formula	system	method	remark	O 1s binding energy shift in the initial-state approximation, relative to the O mean in the pristine film [eV]	initial-state ΔBE(O 1s) vs. the same atom without the defect [eV]
low-density amorphous structure of InGaZnO4 at 5.53 grams per cubic centimetre	O atom (bonded to 1 In, 2 Ga and 1 Zn; 3.97 Å from the defect) at an O vacancy holding two H (charge 0; as two H on metals; the missing O was bonded to 2 In and 1 Zn; nearest metals In at 2.0 Å, Zn at 2.1 Å, In at 2.1 Å, Zn at 3.6 Å and Zn at 3.6 Å)	r²SCAN	not checked against measurements; a learned potential made the glass; with the core hole its sign may differ	0.04	0.10